Formula  Space group  Case  Functional  Remark  E_vac − EF [eV]
IrGeSe  -  film, in (001) orientation,, approximately 14 Å thick, indexed in the ordered unit cell, with S on the outermost Se sites  N12  -  4.4
Nb2Co7  -  film, in (001) orientation,, around 12 angstroms thick, outermost cobalt swapped out for copper  r2SCAN  doubtful  5.0
BaCoSi2  -  film, in (100) orientation,, approximately 10 Å thick, indexed in the ordered unit cell, with La on the outermost Ba sites  SOGGA  -  3.7
Ti6TaIn5  Cmmm  (010) surface, 19.7 Å film  r2SCAN  -  4.4
Hf2CN(110) surface  P4/nmm  11.4 Å slab  mBEEF  -  2.8
VSn2  -  film, in (0001) orientation,, film thickness ~7 Å  HSE12s  doubtful  4.2
Ta2RuSi2(001) surface  C2/m  7.9 Å slab  r2SCAN-L  -  4.1
Zr2Sb(100) surface  I4/mmm  6.1 Å slab  r2SCAN  -  3.6